Computed values

Task: estimate the DFT (PBEsol) result for Sc₅Co₄Ga(101) (space group P4/mmm) (9.2 Å thick).
Answer: density of states within about 0.2 eV of the Fermi level 0.707 states/eV per atom and largest spin moment on one atom 0.973 μB

Task: estimate the HISS result for ordered InAs₀.₅Sb₀.₅(100) (space group P4/nmm) (5.7 Å thick) (remark: doubtful).
Answer: density of states within about 0.2 eV of the Fermi level 0.333 states/eV per atom